When CuGaSTe [R3m, #160] (uniaxial strain ε = -2% along [0001]) is calculated with DFT-PBEsol, the strain-induced change in total energy is 3.130 meV per atom and the longitudinal stress in uniaxial tension (+) or compression (−) is -2.218 GPa.
We ran DFT-PBE on 4H-germanium [P6$_{3}$/mmc, #194] (-1.2% (0001) biaxial strain) and found that its strain-induced change in total energy is 3.344 meV per atom and its avg. in-plane stress (+ = tension) is -1.824 GPa.